Calculations on HfPSe in Immm with PET-OMat-S (machine-learned potential) yield a mean atomic volume of 19.1 Å³/atom. Calculations on BaPbHf$_{2}$O$_{6}$ in Pmm2, No. 25 (+4.5% shear strain between [001] and [010]) with PBEsol yield an electron effective mass of 0.95 mₑ. Calculations on ScCuP$_{2}$Se$_{6}$ in P$\bar{3}$1c, No. 163 (on the lattice of ScAgP2Se6) with Hartree-Fock yield a calculated direct band gap of 8.628 eV. With r²SCAN, we obtain for yttrium disilicide (YSi$_{2}$) in Cmcm, No. 63 a density of electronic states g(E) within roughly 0.2 eV on either side of the Fermi level of 0.440 states/eV per atom. With PBEsol, we obtain for Cs$_{2}$NaAsF$_{6}$ in Fm$\bar{3}$m, No. 225 a mean atomic volume of 17.3 Å³/atom. Calculations on caesium metaarsenite (CsAsO$_{2}$) in P3$_{1}$21, No. 152 with PBEsol yield a mean atomic volume of 21.2 Å³/atom. Calculations on Mg$_{2}$Al in Cmcm, No. 63 with r²SCAN yield a mean atomic volume of 20.0 Å³/atom. With PBEsol+DMFT, we obtain for Ti$_{3}$Pt$_{2}$NiSi$_{3}$ in P3m1, No. 156 a largest local d moment surviving at long times in the paramagnet of 0.051 μB and a largest equal-time local magnetic moment of any d shell of 1.600 μB.